OH-terminated amorphous SiO2 (4.1 OH nm⁻²), inhibitor layer of butylamine (bound by BuNH2 + OH* → C4H10N* + H2O), 1.45 nm² periodic slab model by ωB97M-V//r²SCAN+rVV10 (remark: r2SCAN+rVV10 missed its lab check on layers' densities and losses; one patch of a glass that a learned potential made; the full layer is unfavourable at 200 °C and 100 Pa; the slab has a lower form; this layer may not form) -> saturation coverage θ_sat (filled until no sites remain or further molecules gain over 0.6 eV less than the first) 3.4 molecules per nm²
OH-terminated amorphous Al2O3 (7.2 OH nm⁻²), inhibitor layer of (diethylamino)trimethylsilane (bound by SiMe3(NEt2) + H* → SiC3H9* + C4H11N), 1.11 nm² periodic slab model by rev-vdW-DF2//r²SCAN+rVV10 (remark: r2SCAN+rVV10 missed its lab check on layers' densities and losses; one patch of a glass that a learned potential made; the slab has a lower form; this layer may not form) -> saturation coverage θ_sat (filled until no sites remain or further molecules gain over 0.5 eV less than the first) 2.7 molecules per nm²
clean Mo(110), inhibitor layer of octylphosphonic acid (bound by OctPO3H2 → PC8H18O3* + ½ H2), 1.54 nm² periodic slab model by RPBE//r²SCAN+rVV10 (remark: r2SCAN+rVV10 missed its lab check on layers' densities and losses) -> saturation coverage θ_sat (filled until no sites remain or further molecules gain over 2.0 eV less than the first) 4.6 molecules per nm²
amorphous Si3N4 film surface with NH2 and NH site densities of 4.3 and 4.3 nm⁻², respectively, inhibitor layer of CF3C2H4SH (bound by CF3C2H4SH + NH2* → C3H4SF3* + NH3), 1.16 nm² periodic slab model by optB88-vdW//r²SCAN+rVV10 (remark: r2SCAN+rVV10 missed its lab check on layers' densities and losses; one patch of a glass that a learned potential made; the slab has a lower form; this layer may not form) -> saturation coverage θ_sat (filled until no sites remain or further molecules gain over 0.6 eV less than the first) 3.4 molecules per nm²
clean Ru(0001), inhibitor layer of pivalic acid (bound by tBuCOOH → C5H9O2* + ½ H2), 1.57 nm² periodic slab model by RPBE//r²SCAN+rVV10 (remark: r2SCAN+rVV10 missed its lab check on layers' densities and losses) -> saturation coverage θ_sat (filled until no sites remain or further molecules gain over 1.3 eV less than the first) 2.5 molecules per nm²
clean W(110), inhibitor layer of chlorotrimethylsilane (bound by SiMe3Cl → SiC3H9* + Cl*), 1.48 nm² periodic slab model by optB88-vdW//r²SCAN+rVV10 (remark: r2SCAN+rVV10 missed its lab check on layers' densities and losses; its electronic state is in doubt) -> saturation coverage θ_sat (filled until no sites remain or further molecules gain over 0.6 eV less than the first) 2.0 molecules per nm²
OH-terminated amorphous HfO2 (6.7 OH nm⁻²), inhibitor layer of pentanenitrile (bound by BuCN + H* → C5H10N*), 1.19 nm² periodic slab model by rev-vdW-DF2//r²SCAN+rVV10 (remark: r2SCAN+rVV10 missed its lab check on layers' densities and losses; one patch of a glass that a learned potential made; this layer may not form) -> saturation coverage θ_sat (filled until no sites remain or further molecules gain over 0.5 eV less than the first) 4.2 molecules per nm²
clean Cu(110), inhibitor layer of (dimethylamino)trimethylsilane (bound by SiMe3(NMe2) → SiC5H14N* + ½ H2), 1.08 nm² periodic slab model by r²SCAN+rVV10 (remark: this method missed its lab check on layers' densities and losses) -> saturation coverage θ_sat (filled until no sites remain or further molecules gain over 0.5 eV less than the first) 1.9 molecules per nm²
clean TiN(100) surface, inhibitor layer of benzotriazole (bound by benzotriazole → C6H4N3* + ½ H2), 1.78 nm² periodic slab model by r²SCAN+rVV10 (remark: this method missed its lab check on layers' densities and losses; its electronic state is in doubt) -> saturation coverage θ_sat (filled until no sites remain or further molecules gain over 1.3 eV less than the first) 5.0 molecules per nm²
amorphous MoO3 with an OH density of 4.1 nm⁻², as a model of native Mo oxide, inhibitor layer of trimethoxy(propyl)silane (bound by Si(nPr)(OMe)3 → SiC5H13O2* + CH3O*), 1.46 nm² periodic slab model by ωB97M-V//r²SCAN+rVV10 (remark: r2SCAN+rVV10 missed its lab check on layers' densities and losses; not fully relaxed; one patch of a glass that a learned potential made; the reference surface relaxed to a lower form) -> saturation coverage θ_sat (filled until no sites remain or further molecules gain over 0.5 eV less than the first) 1.4 molecules per nm²
amorphous TiO2 with 4.1 OH per nm², inhibitor layer of (dimethylamino)trimethylsilane (bound by SiMe3(NMe2) + H* → SiC3H9* + C2H7N), 1.46 nm² cell by rev-vdW-DF2//r²SCAN+rVV10 (remark: r2SCAN+rVV10 missed its lab check on layers' densities and losses; one patch of a glass that a learned potential made) -> saturation coverage θ_sat (filled until no sites remain or further molecules gain over 0.7 eV less than the first) 3.4 molecules per nm²